Computed values

formula, symmetry, system, functional, remark, result
GaAs (gallium(III) arsenide), F-43m, "Au_Ga at the As core of the perfect 60° dislocation, Burgers vector 1/2⟨110⟩, line along ⟨110⟩, glide plane (111), core structure: glide set, with a 5/7 ring and a single period, one defect per 16.0 Å of line", r2SCAN, this method missed its lab check in Si, "binding energy to the dislocation (positive if they attract, Fermi level at mid-gap, charge 0 at the core and -1 in the bulk) 1.10 eV; binding energy to the dislocation (positive if they attract, charge +1) 1.55 eV; binding energy to the dislocation (positive if they attract, charge 0) 1.30 eV; binding energy to the dislocation (positive if they attract, charge -1) 0.72 eV; binding energy to the dislocation (positive if they attract, charge -2) 0.79 eV"
AlSb (F-43m) with Sn on 3.12% of the Al sites (5.4×10²⁰ cm⁻³), -, "periodic array of neutral dopants, at the undoped r2SCAN+rVV10 lattice, no spin-orbit coupling", TASK on r²SCAN geometries, not checked against measurements; one dopant per cell can't show mixed charge states, number of free carriers per dopant in the host's bands 0.00
interstitial O in non-crystalline InGaZnO4, -, mean of the values at the individual sites, r2SCAN, a learned potential made the glass; not checked against measurements; it may sooner change its charge at some sites; a lower hop is often missed, "lowest single-hop barrier (charge -2, the spare oxide ion moves on) 0.89 eV"
baddeleyite-type hafnium dioxide, -, "F substituting for O next to Ba substituting for Hf, ground-state configuration in each charge state", HSE06, a charge isn't stable at this strain; not checked against measurements, "change in formation energy at +2% biaxial strain in the (001) plane (charge -3, Fermi level at the valence band top) -711 meV"
amorphous In2O3, -, "O atom (of a hydroxyl; neighbours In at 2.11 Å (which has 6 O), In at 2.20 Å (6 O), In at 2.33 Å (6 O); H at 0.974 Å; 0.97 Å from the defect) at interstitial H (charge +1; as a hydroxyl; nearest metals In at 2.5 Å, In at 2.6 Å, In at 2.6 Å, In at 3.0 Å and In at 3.4 Å)", r²SCAN with half a core hole, such values missed their lab check; a learned potential made the glass, shift of the onset of the O K-edge absorption (relative to the same atom without the defect) 2.85 eV; shift of the centroid of the O K-edge absorption (relative to the same atom without the defect) 1.36 eV
2H-MoSe2 (P63/mmc) containing 2.0×10²¹ cm⁻³ substitutional Cl_Se defects (6.25% of Se sites), -, "bulk van der Waals crystal, ordered neutral dopants, lattice fixed at undoped-host r2SCAN+rVV10 values, 3m site, without spin-orbit coupling", TASK on r²SCAN+rVV10 geometries, "not checked against measurements; another form is close in energy, and other methods may prefer it; its carriers are neither clearly free nor bound", theoretical mean energy of the majority-spin impurity band in the gap (above the valence band edge) 0.97 eV; theoretical bottom of the majority-spin impurity band in the gap (above the valence band edge) 0.64 eV; theoretical top of the majority-spin impurity band in the gap (above the valence band edge) 1.36 eV; filling of the majority-spin impurity band in the gap 87 %; share on Cl of the majority-spin impurity band in the gap 7 %; share on Cl's neighbors of the majority-spin impurity band in the gap 81 %
AlN (aluminum nitride), -, "Hg substituting for Al, charge +1, spin 1, about Cs symmetry, nucleus: Al with 4 N at 1.88 to 1.90 Å, 1.9 Å from the atom with the most spin, mean of 2 alike", PBEsol on HSE06 geometries, -, quadrupole coupling eQVzz/h of ²⁷Al 4.16 MHz; net spin on the atom (in its Voronoi cell) 0.001 electrons
"amorphous mixed oxide of indium, gallium and zinc in the atomic proportions 3:2:1", -, "In atom (bonded to 5 O at 2.11 to 2.21 Å), pristine, quenched model 4", r²SCAN with semicore states, "such values missed their lab check, which had only other elements; a learned potential made the glass; the sign means little, as η is near 1", quadrupole coupling C_Q of ¹¹⁵In 143 MHz
elementary step Al(CH3)3* → Al(CH3)2* + CH3* on Ru(10-15) at an Al precoverage of 5.9 nm⁻², -, in-plane cell area 1.35 nm², harmonic transition-state theory on RPBE//rev-vdW-DF2, "no saddle, as the path falls straight to the products; may be too fast, as any rise to the separated fragments isn't counted; further bonds break past the saddle", log10 of the reaction probability per collision from the gas (300 °C) -1.0
Ta (tantalum metal), Im-3m, "P bound to a monovacancy, P in 14-fold Ta coordination", r2SCAN, -, shortest P-Ta distance 2.83 Å; distance of P from the nearest ideal Ta site (a vacated one) 0.00 Å
clean hexagonal La2O3(0001), -, "ordered monolayer of the thiol C4H10S (R-SH → RS* + H*, R = butyl, H* on a surface anion)", optB88-vdW on rev-vdW-DF2 geometries, "not checked against measurements; a small difference, which magnifies errors; at one density or more, includes a rearrangement of the surface", "reaction energy per added molecule (on going from 2.99 to 3.74 per nm², negative if favourable) -2.8 eV; reaction energy per added molecule (on going from 3.74 to 4.99 per nm², negative if favourable) 0.2 eV"
dissociation of adsorbed cyclo[CH(O)CHCHCHCHCH] into adsorbed C6H6 and O on the Ir(100) surface, -, -, rev-vdW-DF2, not checked against measurements, reaction energy (each species adsorbed separately) -1.15 eV
h-BN, P63/mmc, "Be on B's site next to C on N's site, at the measured lattice, charge 0, spin 1, about C2v symmetry, nucleus: B with 3 N at 1.42 to 1.47 Å, 4.02 Å from the atom with the most spin, mean of 2 alike", HSE06, the ground state is unsure; in a test radical the isotropic part was over 25% off the all-electron value, principal ¹¹B hyperfine value (smallest in size) 2.54 MHz; principal ¹¹B hyperfine value (middle in size) 2.83 MHz; principal ¹¹B hyperfine value (largest in size) 5.48 MHz; core-polarization part of the isotropic ¹¹B hyperfine coupling -0.46 MHz
the aqueous cleavage of the Ge-O bond of Ge(SiH3)3-OH (a cluster model of SiGe) by HF2⁻, -, "3 further explicit waters, etchant at 1 mol/L, associative path", ωB97M-V/C-PCM//B3LYP-D4, "this method missed its lab check; no saddle was found, so a constrained structure stands in for it", "Gibbs energy of the second transition state relative to the separated reactants (Ge-O breaks, 25 °C) 34.7 kJ/mol"
"(Be, Ti)-codoped AlN in the rocksalt structure (25% and 25% of cation sites, respectively)", -, "zero external stress, random alloy modelled by one Al24Be12Ti12N48 SQS", r²SCAN+rVV10, this method missed its lab check, energy relative to the wurtzite phase 199.9 meV per formula unit
the gas-phase dissociative electron attachment e⁻ + Y(NH2)(OiPr)2 → Y(NH2)(OiPr)⁻ + OiPr, -, -, ωB97M-V//ωB97X-D3(BJ), not checked against measurements, thermochemical threshold energy at 0 K 4.16 eV